DFT results

According to r2SCAN+rVV10, the (110) surface of Sc3PbB (Pm-3m) has an electron work function of 2.58 eV. At the r2SCAN level, the (107) surface of Au1 Hf2 (I4/mmm) shows an electron work function of 3.95 eV. At the r2SCAN level, the (311) surface of S3 Zr2 (Fddd) shows an electron work function of 4.36 eV. According to r2SCAN, the (111) surface of Ag1 La2 Se1 (Cmcm) has an electron work function of 2.82 eV. At the r2SCAN level, the (110) surface of Cd1 Cu1 In4 (P4/mcc) shows an electron work function of 4.30 eV. At the r2SCAN level, the (01-15) surface of Ag3 Mg4 Sn1 (R-3m) shows an electron work function of 3.89 eV. According to r2SCAN, the (201) surface of Ba1 Bi2 Pd3 (C2/m) has an electron work function of 2.40 eV. At the r2SCAN level, the (312) surface of Nb6 Pd1 Ru1 (Pm-3) shows an electron work function of 3.92 eV. According to r2SCAN, the (110) surface of Ho1 Ir2 Zr3 (Fd-3m) has an electron work function of 3.61 eV. At the r2SCAN level, the (100) surface of eta-carbide W6Fe6C shows an electron work function of 4.23 eV. At the r2SCAN+rVV10 level, the (11-20) surface of Nd3 Pt2 (R-3) shows an electron work function of 2.86 eV. According to r2SCAN+rVV10, the (11-1) surface of Mo7 Nb3 (C2/m) has an electron work function of 3.96 eV.